{"compound": "Cu2In", "space_group": "C2/c", "system": "-1.2% biaxial strain in the (010) plane", "method": "hybrid DFT (HSE06)", "computed energy band gap [eV]": 0.00}
{"compound": "orthorhombic Cd1 Cu2 Pb1 S2 Se2", "space_group": "Fmm2", "method": "SevenNet-l3i5 (machine-learned potential)", "atomic volume [Å3/atom]": 24.4}
{"compound": "orthorhombic Ce1 Co1 Si2", "space_group": "Cmcm", "method": "DFT-PBEsol", "net spin moment [μB per atom]": 0.12}
{"compound": "rhombohedral Co3 Ge1 Ru1 Si3", "space_group": "R3", "method": "optB86b-vdW", "DOS within ~0.2 eV of E_F [states/eV per atom]": 0.583, "spin polarization near the Fermi level [%]": -39.30, "highest spin magnetic moment among all atomic sites [Bohr magnetons]": 0.282}